DFT results

1. TcNi2B2 [C2/m]: r²SCAN net magnetic moment 0.00 μB per atom
2. Ni3Pd5Te [C2/m, monoclinic], double counting: fixed, bands: pbesol, kelvin: 600: PBEsol+DMFT at 600 K with a fixed double counting magnetic ions' share of the states at the poorer edge of the gap by DMFT, taken as 0 if there is no gap or a wide band sets it 0.00 %
3. BaSe3 [P-421m, tetragonal], (111)-oriented surface: r²SCAN surface energy 0.35 J/m²
4. NbCu2 [I4/mmm, tetragonal]: r²SCAN formation energy 0.07 eV per atom
5. Li4CoFeS4 [P3m1, trigonal]: r²SCAN volume 16.1 Å³ per atom
6. V2Cr2GaAl [P3m1, trigonal]: r²SCAN shear modulus 81 GPa, Young's modulus 196 GPa
7. wurtz-stannite Cu2CdSiS4: r²SCAN calculated least direct gap 1.44 eV [expt.: band gap = 2.45 eV (orthorhombic)]
8. Ni2PdSnO5 [P21]: r2SCAN+U+rVV10 volume 11.4 Å³ per atom
9. Y2Zn2TaN5 [P1]: r²SCAN formation energy -1.16 eV per atom
10. Fe3Sb [P63/mmc, hexagonal], (21-30)-oriented surface: r²SCAN (remark: perhaps lowered by a distortion) surface energy 0.98 J/m²
11. Ca2La4Ni3N6 [Immm]: r²SCAN (remark: the magnetic order is undecided) largest atomic moment 0.53 μB, magnetisation 0.00 T, size of the spin polarisation at Fermi level 0.00 %, lead of parallel spins over the best other order -2.4 meV per magnetic atom
12. V3Mn [R-3m, rhombohedral]: r²SCAN volume 13.0 Å³ per atom